Computed values

HSE12s+SOC predicts that a free-standing 2D crystal of CI2Y2 in P-3m1 (3-layer stack) has an E_vac − E_VBM of 5.37 eV.
hybrid DFT (HSE06) gives the (010) surface of Sc3Ru2Co in Cmmm (13.3 Å film) a theoretical band-gap energy of 0.00 eV.